Computed values

Crystal & Case & Method & Remark & Ionization energy of occupied level 8, counted from the highest, degenerate levels grouped [eV] & Ionization energy of occupied level 9, counted from the highest, degenerate levels grouped [eV] & Ionization energy of occupied level 10, counted from the highest, degenerate levels grouped [eV] \\
\hline
gaseous In(O2CH) & name: (formato)indium & G0W0@ωB97X-D3(BJ)//ωB97X-D3(BJ) & not checked against measurements & 24.8 & 30.0 & 33.0 \\
gaseous EtOH & name: ethanol & G0W0@ωB97X-D3(BJ)//ωB97X-D3(BJ) & not checked against measurements & 20.7 & 24.4 & 31.9 \\